{"formula": "Br6 Cl2 Fe1 Li6", "sg": "#139", "xc": "HSE06 hybrid DFT", "calculated minimum direct band gap [eV]": 3.86}
{"formula": "Ga1 Ir4 Zn5", "sg": "#12", "xc": "r2SCAN meta-GGA", "density of states at the Fermi level with spin-orbit coupling [per eV per atom]": 0.24}
{"formula": "Al1 Ca1 H1 Sn1", "sg": "#156", "xc": "r2SCAN + spin-orbit coupling", "valence-band split-off energy [eV]": 0.38, "valence-band spin-splitting energy [meV]": 0.00, "conduction-band spin splitting [meV]": 0.00}
{"formula": "1T-cobalt ditelluride", "xc": "r2SCAN+rVV10", "ε2^inter(0.5 eV)": 21, "ε2^inter(0.75 eV)": 25, "ε2^inter(1 eV)": 28, "ε2^inter(1.25 eV)": 24, "ε2^inter(1.5 eV)": 16, "ε2^inter(2 eV)": 21}